First-principles data

Task: estimate the PET-OMat-S (machine-learned potential) result for MgCdCo2O4 (Pm) (remark: not the ground state).
Answer: bulk modulus 111 GPa